Na3Mn4Te6 (C2/m): calculated and measured properties

Density. Calculations give 4.44 g/cm³ with r²SCAN and 4.59 g/cm³ with r²SCAN+rVV10. Experiment gives 3.952 g/cm³ (single crystal, X-ray density, single-crystal X-ray diffraction).